compound & case & method & remark & ligand uptake energy (negative = exothermic) [eV] \\
\hline
rutile SnO$_{2}$(110) fluorinated to a coverage of 9.3 F atoms/nm² & reaction Sn* + F* + HCl(g) → SnCl* + HF(g) at a top Sn atom (originally bonded to 5 O and 1 F), cell area 1.29 nm² & RPBE//r2SCAN+rVV10 & not checked against measurements; sensitive to the slab's thickness & -0.08 \\
F-covered monoclinic ZrO$_{2}$($\bar{1}$11), 18.0 F atoms/nm² & reaction Zr(py)* + pyridine(g) → Zr(py)2* (py = pyridine) at a top Zr atom (originally bonded to already come out onto the surface, 6.4 Å from its site, and has 6 F), surface: rebuilt, cell area: 1.33 nm² & r2SCAN+rVV10 & not checked against measurements; crowded by its periodic images; includes a rearrangement of the surface; the surface has many rebuilt forms, and lower ones may exist; the surface is metastable, as it has a lower form & -1.82 \\
α-Al$_{2}$O$_{3}$ (0001), clean surface & reaction Al* + CH3COOH(g) → Al(CH3COO)* + H* (on O) at a top Al atom (originally bonded to 3 O), cell area 1.37 nm² & HSE06-D3(BJ)//r2SCAN+rVV10 & not checked against measurements & -2.42 \\
ZrF$_{4}$ (β polymorph), (100) surface & reaction Zr(HCOO)* + F* + HCOOH(g) → Zr(HCOO)2* + HF(g) at a top Zr atom (originally bonded to 6 F), cell area 1.54 nm² & RPBE//r2SCAN+rVV10 & not checked against measurements & 0.67 \\
β-ZrF$_{4}$(100) carrying one extra ZrF$_{4}$ formula unit & reaction Zr* + F* + Al(CH3)3(g) → Zr(CH3)* + AlF(CH3)2(g) at the added Zr atom (originally bonded to 6 F), cell area 1.54 nm² & RPBE//r2SCAN+rVV10 & not checked against measurements & 0.33 \\
α-AlF3(01-12) at its fivefold site & reaction Al* + F* + H(Me2amd)(g) → Al(Me2amd)* + HF(g) (Me2amd = N,N'-dimethylacetamidinate) at a top Al atom (originally bonded to 5 F), 1.92 nm² cell & ωB97M-V//r2SCAN+rVV10 & not checked against measurements & -1.04 \\
F-terminated wurtzite ZnO(10$\bar{1}$0) with 11.9 F/nm² & reaction Zn(acac)* + F* + Sn(acac)2(g) → Zn(acac)2* + SnF(acac)(g) at a top Zn atom (originally bonded to 4 F and 1 O), cell area 1.34 nm² & ωB97M-V//r2SCAN+rVV10 & not checked against measurements; crowded by its periodic images; the surface is metastable, as it has a lower form & -0.83 \\
clean bixbyite Sc$_{2}$O$_{3}$(111) & reaction Sc* + HCOOH(g) → Sc(HCOO)* + H* (on O) at a top Sc atom (originally bonded to 5 O), cell area 1.67 nm² & HSE06-D3(BJ)//r2SCAN+rVV10 & not checked against measurements; a state may be metastable & -2.39 \\
clean bixbyite Y$_{2}$O$_{3}$(111) & reaction YCl3* + pyridine(g) → YCl3(py)* (py = pyridine) at a top Y atom (originally bonded to 5 O), cell area 1.94 nm² & HSE06-D3(BJ)//r2SCAN+rVV10 & not checked against measurements; a state may be metastable & 0.02 \\
fluorinated monoclinic HfO2(-111), with 18.3 F per nm² & reaction Hf* + F* + Al(CH3)3(g) → Hf(CH3)* + AlF(CH3)2(g) at a top Hf atom (originally bonded to already come out onto the surface, 6.3 Å from its site, and has 6 F), in a rebuilt form of the surface, 1.31 nm² cell & HSE06-D3(BJ)//r2SCAN+rVV10 & not checked against measurements; the surface has many rebuilt forms, and lower ones may exist; the surface is metastable, as it has a lower form & 0.21 \\
LiF(100) & reaction Li* + F* + HI(g) → LiI* + HF(g) at a top Li atom (originally bonded to 5 F), cell area 1.18 nm² & rev-vdW-DF2//r2SCAN+rVV10 & not checked against measurements & 0.57 \\
ZnF$_{2}$(110) surface with one added formula unit of ZnF$_{2}$ & reaction Zn* + F* + Hacac(g) → Zn(acac)* + HF(g) at the added Zn atom (originally bonded to 5 F), cell area 1.65 nm² & ωB97M-V//r2SCAN+rVV10 & not checked against measurements & -0.98 \\
bare bixbyite In2O3(111) & reaction In(SCH3)* + CH3SH(g) → In(SCH3)2* + H* (on O) at a top In atom (originally bonded to 5 O), 1.78 nm² cell & HSE06-D3(BJ)//r2SCAN+rVV10 & not checked against measurements; a state may be metastable & -1.70 \\
SrF2(111) & reaction Sr* + F* + Si(CH3)3(OCH3)(g) → Sr(OCH3)* + SiF(CH3)3(g) at a top Sr atom (originally bonded to 7 F), 1.29 nm² cell & ωB97M-V//r2SCAN+rVV10 & not checked against measurements & 0.36 \\
LaF3(0001) & reaction LaBr2* + F* + HBr(g) → LaBr3* + HF(g) at a top La atom (originally bonded to 9 F), 1.33 nm² cell & ωB97M-V//r2SCAN+rVV10 & not checked against measurements & -0.22 \\
fivefold site on the (100) surface of ScF$_{3}$ & reaction ScI2* + F* + SiI4(g) → ScI3* + SiFI3(g) at a top Sc atom (originally bonded to 5 F), cell area 1.62 nm² & HSE06-D3(BJ)//r2SCAN+rVV10 & not checked against measurements; a state may be metastable & 0.72 \\